Calculated properties

SevenNet-0 (machine-learned potential) predicts that a F(O) center (site 1 of 2) in BZO in I4/mcm, #140 (1 in every 18 substituted) has a substitution energy of -0.1 eV.